{"formula": "clean surface of InGaZnO4 in the amorphous phase", "case": "surface Zn atom (bonded to 3 O, and to P of the adsorbate; 1.6 Å below the adsorbate-free surface's top heavy atom) beside intact adsorbed PH3, surface coverage 0.86 nm⁻²", "xc": "r2SCAN ΔSCF on r2SCAN+rVV10 geometries", "remark": "its lab check passed, but had no case like this; one small patch, and a learned potential made the glass", "Zn 2p3/2 BE shift from the substrate signal [eV]": 0.56, "initial-state Zn 2p3/2 chemical shift referenced to the substrate signal [eV]": 0.75, "final-state component of the Zn 2p3/2 CLS (referenced to the substrate line) [eV]": -0.19}